DFT results

We ran Meep, on r²SCAN on Ca2Pt6Si (P63/mmc) and found that its wire-grid extinction ratio at 365 nm is 25.6 dB and its wire-grid transmittance at 365 nm is 66 %.
We ran Meep, on r²SCAN on HfTi₄N₄ (I4/m) (gap: HSE06, wavelength: 365, period: 40, width: 12, height: 150) and found that its wire-grid extinction ratio at 365 nm is 17.9 dB and its wire-grid transmittance at 365 nm is 72 %.
When SrNi₄O₈ (C2/m) is calculated with Meep, on r²SCAN+U with the gap of HSE06, the wire-grid extinction ratio at 365 nm is 3.2 dB and the wire-grid transmittance at 365 nm is 91 %.
We ran Meep, on r²SCAN on HoFe2Al (P63/mmc) and found that its wire-grid extinction ratio at 365 nm is 23.2 dB and its wire-grid transmittance at 365 nm is 65 %.
We ran Meep, on PBEsol on Sc₃Sb₂Se (Immm) (gap: HSE06, wavelength: 365, period: 100, width: 30, height: 150) and found that its wire-grid extinction ratio at 365 nm is 27.8 dB and its wire-grid transmittance at 365 nm is 65 %.
We ran Meep, on r²SCAN+rVV10 on Sc₃AsTe₂ (R3̄m) and found that its wire-grid extinction ratio at 365 nm is 21.2 dB and its wire-grid transmittance at 365 nm is 68 %.
We ran Meep, on r²SCAN+rVV10 with the gap of HSE06 on ScMgSbTe (P6₃mc) and found that its wire-grid extinction ratio at 365 nm is 42.6 dB and its wire-grid transmittance at 365 nm is 59 %.
When Hf₄C₃O (Cmmm) is calculated with Meep, on r²SCAN, the wire-grid extinction ratio at 365 nm is 18.8 dB and the wire-grid transmittance at 365 nm is 67 %.
When Pt2CuAl (P4/mmm) is calculated with Meep, on r²SCAN, the wire-grid extinction ratio at 365 nm is 25.7 dB and the wire-grid transmittance at 365 nm is 66 %.
We ran Meep, on r²SCAN on Cu (Fm3̄m) and found that its wire-grid extinction ratio at 365 nm is 18.3 dB and its wire-grid transmittance at 365 nm is 63 %.
When ilmenite-type MnSnO₃ is calculated with Meep, on r²SCAN with the gap of HSE06, the wire-grid extinction ratio at 365 nm is 0.7 dB and the wire-grid transmittance at 365 nm is 94 %.
When Ca₂InGe₂ (P4/mbm) (gap: HSE06, wavelength: 365, period: 100, width: 30, height: 150) is calculated with Meep, on PBEsol, the wire-grid extinction ratio at 365 nm is 27.6 dB and the wire-grid transmittance at 365 nm is 67 %.
When GdBi₄O₈ (Cm) is calculated with Meep, on r²SCAN, the wire-grid extinction ratio at 365 nm is 5.8 dB and the wire-grid transmittance at 365 nm is 86 %.
When VSe (P6₃/mmc) is calculated with Meep, on r²SCAN with the gap of HSE06, the wire-grid extinction ratio at 365 nm is 20.2 dB and the wire-grid transmittance at 365 nm is 69 %.
When Zr₂P₃S (P4mm) is calculated with Meep, on r²SCAN+rVV10, the wire-grid extinction ratio at 365 nm is 33.8 dB and the wire-grid transmittance at 365 nm is 64 %.
We ran Meep, on r²SCAN on SrBiMn₂O₆ (I4mm) and found that its wire-grid extinction ratio at 365 nm is 4.9 dB and its wire-grid transmittance at 365 nm is 88 %.
We ran Meep, on r²SCAN+rVV10 with the gap of HSE06 on ordered In₀.₇₅Al₀.₂₅As (P4̄3m) and found that its wire-grid extinction ratio at 365 nm is 23.9 dB and its wire-grid transmittance at 365 nm is 68 %.
We ran Meep, on r²SCAN on Gd₂RhAl₆Si₄ (R3̄m) and found that its wire-grid extinction ratio at 365 nm is 31.7 dB and its wire-grid transmittance at 365 nm is 65 %.
We ran Meep, on r²SCAN on Y₂Os₃B₅ (C2) and found that its wire-grid extinction ratio at 365 nm is 32.2 dB and its wire-grid transmittance at 365 nm is 64 %.
When Y₄Ni₂InSi₄ (C2/m) is calculated with Meep, on r²SCAN, the wire-grid extinction ratio at 365 nm is 30.5 dB and the wire-grid transmittance at 365 nm is 65 %.
When SrZnSb2 (Pnma) is calculated with Meep, on r²SCAN, the wire-grid extinction ratio at 365 nm is 35.3 dB and the wire-grid transmittance at 365 nm is 64 %.
We ran Meep, on r²SCAN on Dy2Tl (Pmmn) and found that its wire-grid extinction ratio at 365 nm is 27.8 dB and its wire-grid transmittance at 365 nm is 65 %.
When ZrGe₂ (Cmcm) is calculated with Meep, on r²SCAN, the wire-grid extinction ratio at 365 nm is 38.1 dB and the wire-grid transmittance at 365 nm is 64 %.
We ran Meep, on r²SCAN on AgSn₂Te₃ (Immm) and found that its wire-grid extinction ratio at 365 nm is 29.3 dB and its wire-grid transmittance at 365 nm is 73 %.
We ran Meep, on r²SCAN on Si₃C (P4̄m2) and found that its wire-grid extinction ratio at 365 nm is 23.8 dB and its wire-grid transmittance at 365 nm is 60 %.
When YPt₄Ag (F4̄3m) is calculated with Meep, on r²SCAN+rVV10, the wire-grid extinction ratio at 365 nm is 24.6 dB and the wire-grid transmittance at 365 nm is 66 %.
We ran Meep, on r²SCAN on Cr2TiTe4 (C2/m) and found that its wire-grid extinction ratio at 365 nm is 24.4 dB and its wire-grid transmittance at 365 nm is 66 %.
When La₂SnSe (I4₁/amd) is calculated with Meep, on r²SCAN, the wire-grid extinction ratio at 365 nm is 18.8 dB and the wire-grid transmittance at 365 nm is 66 %.
When AcHf₂N₃ (P3̄m1) is calculated with Meep, on r²SCAN, the wire-grid extinction ratio at 365 nm is 10.3 dB and the wire-grid transmittance at 365 nm is 75 %.
When Ca₂Au₆Si (Fm3̄m) is calculated with Meep, on r²SCAN, the wire-grid extinction ratio at 365 nm is 13.1 dB and the wire-grid transmittance at 365 nm is 57 %.
We ran Meep, on r²SCAN on Tl2Mn2O7 (Fd-3m) and found that its wire-grid extinction ratio at 365 nm is 34.6 dB and its wire-grid transmittance at 365 nm is 64 %.
When K₂Mg₆Pb₃ (P6̄2m) is calculated with Meep, on r²SCAN, the wire-grid extinction ratio at 365 nm is 25.3 dB and the wire-grid transmittance at 365 nm is 68 %.